First-principles data

ordered W₀.₅Mo₀.₅Te₂ (Pm) | optB88-vdW | cell volume per atom: 27 Å3/atom
Cu₄InBi (P6̄m2), at p = 12 GPa | PBE+D3(BJ) | electronic density of states near the Fermi level (within about 0.2 eV): 0.305 states/eV per atom
In₄GaAlAs₆ (P3m1) | LDA (remark: doubtful: it includes the strain energy of another functional's geometry) | E_f: -0.3 eV atom⁻¹
CrTiN₂ (R3̄m) | PBEsol | theoretical density: 6.004 g/cc | average nearest-neighbor distance: 2.059 Å | cell parameter a: 2.978 Å | c lattice constant: 13.81 Å | mean distance d_avg of the 6 nearest atoms from the Ti site: 2.090 Å
LaMgSi (I4₁md) | LDA | cell volume per atom: 24 Å3/atom
ordered In₀.₂₅Ga₀.₂₅Al₀.₅N (P6̄m2), at p = 8 GPa | PBEsol | effective mass of electrons: 0.19 mₑ
Zn₃S₂Se (Cc) | PET-OMAD-S (machine-learned potential) | E_f: -0.8 eV atom⁻¹
Pb2AsI (Amm2), at 3 GPa | WC (remark: doubtful: the gap is so narrow that the bands may be crossed or inverted) | theoretical energy band gap: 0.1 eV